Computed values

| crystal | symmetry | theory | result |
|---|---|---|---|
| Sc2VC2 | C2/c | r2SCAN | V–C nearest-neighbor distance 1.95 Å; Sc–C nearest-neighbor distance 2.29 Å |
| YPt₆Cu | P4/mmm, no. 123 | r2SCAN | Pt–Cu nearest-neighbor distance 2.72 Å; dNN(Pt–Pt) 2.72 Å; Y–Pt nearest-neighbor distance 2.82 Å |
| Ra₃Si₆O₁₂N₂ | P3̄, no. 147 | r2SCAN | Si–O nearest-neighbor distance 1.59 Å; Si–N nearest-neighbor distance 1.74 Å; Ra–O nearest-neighbor distance 2.81 Å |
| LiBiTi₂O₆ | R3, no. 146 | r2SCAN | Ti–O nearest-neighbor distance 1.85 Å; Li–O nearest-neighbor distance 2.13 Å; Bi–O nearest-neighbor distance 2.32 Å |